Calculated properties

Calculations on potassium hexachlorotantalate(IV) (K2TaCl6) (space group Fm-3m) ((110) biaxial strain, ε = +1%) with SevenNet-l3i5 (machine-learned potential) yield an energy relative to the unstrained structure of 0.334 meV atom⁻¹ and a mean biaxial stress (tension positive) of 0.181 GPa. With PET-MAD-S 1.6 (machine-learned potential), we obtain for the tungsten gallium carbide W3GaC2 (space group P63/mmc) (-2.4% biaxial (0001) strain at constant perpendicular cell length) an energy relative to the unstrained structure of 22.38 meV atom⁻¹ and a mean biaxial stress (tension positive) of -12.38 GPa. With PET-OMat-S (machine-learned potential), we obtain for WRu2Ni3Al4 intermetallic (space group P4mm) (+3% strain along [110], no Poisson relaxation) an energy relative to the unstrained structure of 10.84 meV atom⁻¹ and a uniaxial stress (tension positive) of 8.693 GPa. With MACE-MPA-0+D3(BJ) (machine-learned potential), we obtain for C8H14O4 (space group P1) ((010) biaxial strain, ε = +0.5%) (remark: doubtful: it relaxed to a cell whose proportions differ from the given one's by over 8%) an energy relative to the unstrained structure of 0.027 meV atom⁻¹ and a mean biaxial stress (tension positive) of 0.118 GPa. With EAM (force field), we obtain for WMo6 (space group C2/m) (-0.8% biaxial strain in the (001) plane) an energy relative to the unstrained structure of 2.896 meV atom⁻¹ and a mean biaxial stress (tension positive) of -3.697 GPa. Calculations on WC-type molybdenum monocarbide (+1.5% biaxial (0001) strain at constant perpendicular cell length) with PET-OMAD-S (machine-learned potential) yield an energy relative to the unstrained structure of 10.01 meV atom⁻¹ and a mean biaxial stress (tension positive) of 10.21 GPa. With r²SCAN+D3(BJ), we obtain for laitakarite (Bi4Se3) (-2.4% [0001] uniaxial strain) an energy relative to the unstrained structure of 1.487 meV atom⁻¹ and a uniaxial stress (tension positive) of -0.657 GPa. Calculations on Nb3WMo3 intermetallic (space group Fmm2) (-2.25% [010] uniaxial strain) with MACE-MPA-0 (machine-learned potential) yield an energy relative to the unstrained structure of 5.514 meV atom⁻¹ and a uniaxial stress (tension positive) of -4.705 GPa. Calculations on the calcium bismuth oxide CaBi2O6 (space group P-31m) ((10-10) biaxial strain, ε = -0.5%) with r2SCAN meta-GGA yield an energy relative to the unstrained structure of 0.445 meV atom⁻¹ and a mean biaxial stress (tension positive) of -0.696 GPa. With r2SCAN meta-GGA, we obtain for Sr2CaBi2 intermetallic (space group Cmc21) ((001) biaxial strain, ε = +2%) (remark: doubtful: it relaxed to a cell whose proportions differ from the given one's by over 8%) an energy relative to the unstrained structure of 3.629 meV atom⁻¹ and a mean biaxial stress (tension positive) of 0.676 GPa. Calculations on Mg2Mo4NiRh5 intermetallic (space group I4/mmm) ((001) biaxial strain, ε = +2%) with r2SCAN meta-GGA (remark: doubtful) yield an energy relative to the unstrained structure of 11.32 meV atom⁻¹. With MACE-MPA-0 (machine-learned potential), we obtain for TaK3SeTe3 (space group R3m) (-1% [0001] uniaxial strain) an energy relative to the unstrained structure of 0.274 meV atom⁻¹ and a uniaxial stress (tension positive) of -0.226 GPa. With PET-MAD-S 1.6+D3(BJ) (machine-learned potential), we obtain for the barium scandium oxide Ba3Sc4O9 (space group R-3) (-3% biaxial (0001) strain at constant perpendicular cell length) an energy relative to the unstrained structure of 28.18 meV atom⁻¹ and a mean biaxial stress (tension positive) of -10.85 GPa. With PET-MAD-S 1.6+D3(BJ) (machine-learned potential), we obtain for ordered Mg2Zn0.5Hg0.5As2 (space group P3m1) (-4.5% strain along [0001], no Poisson relaxation) an energy relative to the unstrained structure of 14.98 meV atom⁻¹ and a uniaxial stress (tension positive) of -5.395 GPa. Calculations on MnNi2 (space group P21/m) (-3% uniaxial strain along [100]) with r2SCAN meta-GGA yield an energy relative to the unstrained structure of 6.071 meV atom⁻¹ and a uniaxial stress (tension positive) of -6.305 GPa. With DFT (PBEsol), we obtain for orthorhombic Bi2Se3 (space group Pnma) (+2.25% shear strain between [010] and [001]) an energy relative to the unstrained structure of 1.150 meV atom⁻¹ and a shear stress τ of 0.599 GPa. With EAM (force field), we obtain for Au8Ag intermetallic (space group I4/mmm) (+1% [110] uniaxial strain) an energy relative to the unstrained structure of 0.452 meV atom⁻¹ and a uniaxial stress (tension positive) of 0.934 GPa. Calculations on the samarium cobalt boride SmCo3B2 (space group P6/mmm) (-3.6% strain along [0001], no Poisson relaxation) with PET-OMat-S (machine-learned potential) yield an energy relative to the unstrained structure of 12.18 meV atom⁻¹ and a uniaxial stress (tension positive) of -10.19 GPa. Calculations on the lead tin sulfide PbSn4S5 (space group R-3m) (+2.4% [0001] uniaxial strain) with DFT (PBEsol) yield an energy relative to the unstrained structure of 2.318 meV atom⁻¹ and a uniaxial stress (tension positive) of 1.333 GPa. Calculations on SnGeSSe3 (space group P21/m) (+3% biaxial strain in the (100) plane) with MACE-MPA-0+D3(BJ) (machine-learned potential) yield an energy relative to the unstrained structure of 15.18 meV atom⁻¹ and a mean biaxial stress (tension positive) of 3.265 GPa. With PET-MAD-S 1.6 (machine-learned potential), we obtain for Zn2Hg2SSe3 (space group P3m1) (+2.4% biaxial strain in the (0001) plane, other dimensions held) an energy relative to the unstrained structure of 10.42 meV atom⁻¹ and a mean biaxial stress (tension positive) of 2.625 GPa. Calculations on La3YIn4 (space group P4/mmm) (+4.5% uniaxial strain along [100]) with DFT (PBEsol) (remark: doubtful: the k-mesh, or the interpolation on it, may be too coarse) yield an energy relative to the unstrained structure of 2.870 meV atom⁻¹ and a uniaxial stress (tension positive) of 0.488 GPa. With r2SCAN meta-GGA, we obtain for TaVAl6 intermetallic (space group Cmmm) ((010) biaxial strain, ε = -2%) (remark: doubtful) an energy relative to the unstrained structure of 14.19 meV atom⁻¹. Calculations on bismuth tungstate (Bi2WO6) (space group Aea2) ((100) biaxial strain, ε = +2%) with MACE-MPA-0 (machine-learned potential) yield an energy relative to the unstrained structure of 4.038 meV atom⁻¹ and a mean biaxial stress (tension positive) of 2.097 GPa. Calculations on CuSc5Se6S2 (space group R3m) ((0001) biaxial strain, ε = +0.5%) with DFT (PBEsol) yield an energy relative to the unstrained structure of 0.298 meV atom⁻¹ and a mean biaxial stress (tension positive) of 0.488 GPa. Calculations on Ba4AsS3 (space group Pm-3m) ((111) biaxial strain, ε = +2.4%) with PET-MAD-S 1.6 (machine-learned potential) yield an energy relative to the unstrained structure of 8.734 meV atom⁻¹ and a mean biaxial stress (tension positive) of 1.685 GPa. With MACE-MPA-0 (machine-learned potential), we obtain for TaNb3Co4P4 (space group Pm) (+4.5% shear strain between [100] and [001]) an energy relative to the unstrained structure of 10.61 meV atom⁻¹ and a shear stress τ of 5.822 GPa. With MACE-MPA-0 (machine-learned potential), we obtain for the gadolinium nickel phosphide GdNi2P2 (space group I4/mmm) (+1.6% [100] uniaxial strain) an energy relative to the unstrained structure of 2.483 meV atom⁻¹ and a uniaxial stress (tension positive) of 3.442 GPa. Calculations on anatase titanium dioxide (space group I41/amd) (shear strain of +1.5% between the [001] and [110] directions) with MACE-MPA-0 (machine-learned potential) yield an energy relative to the unstrained structure of 0.440 meV atom⁻¹ and a shear stress τ of 0.805 GPa. With rev-vdW-DF2, we obtain for BaSrZrTiO6 (space group F-43m) (+4.5% uniaxial strain along [001], other dimensions held) an energy relative to the unstrained structure of 22.88 meV atom⁻¹ and a uniaxial stress (tension positive) of 10.96 GPa. Calculations on AlB2-type VB2 (space group P6/mmm) (-0.8% biaxial strain in the (0001) plane) with PET-OMat-S (machine-learned potential) yield an energy relative to the unstrained structure of 2.267 meV atom⁻¹ and a mean biaxial stress (tension positive) of -5.831 GPa. Calculations on NpAsS (space group P4/nmm) (+1.5% biaxial strain in the (001) plane) with PET-OMat-S (machine-learned potential) yield an energy relative to the unstrained structure of 6.296 meV atom⁻¹ and a mean biaxial stress (tension positive) of 3.203 GPa.